Calculated properties

- Heusler Co₂MnSi, Sn_{Si} center, on 1 of 8 sublattice sites: PBEsol substitution energy 1.8 eV
- cubic TiC, N_{C} center, on 1 of 16 sublattice sites: PBEsol substitution energy -2.4 eV
- Ba₂ZrSnO₆ (P4/mmm), Sb_{Sn} center, on 1 of 4 sublattice sites: PBE substitution energy 1.4 eV
- ordered InTe₀.₂₅Se₀.₂₅S₀.₅ (P3m1), Bi_{Se} center, on 1 of 4 sublattice sites: PBE+D3(BJ) substitution energy 2.0 eV
- Ga₄Al₃As₇ (P1), Si_{As} center (site 6 of 7), on 1 of 14 sublattice sites: PBE (remark: doubtful: it includes the strain energy of another functional's geometry) substitution energy 1.8 eV
- Ga₅AlAs₄Sb₂ (P1), Cd_{Ga} center (site 3 of 5), on 1 of 10 sublattice sites: LDA (remark: doubtful: it includes the strain energy of another functional's geometry) substitution energy 1.0 eV
- ZnAl₂O₄ (I4₁/amd), Hg_{Al} center, on 1 of 8 sublattice sites: PBEsol (remark: doubtful) substitution energy 9.3 eV
- LiAg₇ (Fm3̄m), Au_{Ag} center (next to 12 Ag), on 1 of 28 sublattice sites: PBE (remark: doubtful: it includes the strain energy of another functional's geometry) substitution energy -0.2 eV
- SnSi₆C (P1), Al_{Sn} center, on 1 of 4 sublattice sites: PBEsol substitution energy -0.4 eV
- Ni₃Si (Pm3̄m), Sn_{Si} center, on 1 of 8 sublattice sites: LDA (remark: doubtful: it includes the strain energy of another functional's geometry) substitution energy 1.9 eV
- TiTaC₂ (R3̄m), vanadium replacing Ti, on 1 of 7 sublattice sites: PBE (remark: doubtful: it includes the strain energy of another functional's geometry) substitution energy 1.2 eV
- Cd3SSeTe (P3m1), P substituting for Te, 1 in 4: SevenNet-0 (machine-learned potential) substitution energy 1.0 eV